crystal  symmetry  case  functional  result
AlCl3  R-3, rhombohedral  two-dimensional crystal, 3 layers  r2SCAN+rVV10  electron effective mass m* 1.30 m0
Ga5Al2P4Sb3  Cm, monoclinic  neutral gallium-on-phosphorus antisite defect (Ga_P) (site 1 of 4), 42-atom cell  DFT (r2SCAN)  average nearest-neighbor outward relaxation at the defect site 0.038 Å; max. displacement of host atoms 0.074 Å
CuSbS2  P-1, triclinic  neutral antimony vacancy (V_Sb), 32-atom cell  DFT (r2SCAN)  average nearest-neighbor outward relaxation at the defect site -0.140 Å; max. displacement of host atoms 0.871 Å
BiBr3  P2_1/c, monoclinic  two-dimensional crystal, 2 layers  optB88-vdW  E_vac − E_VBM 7.4 eV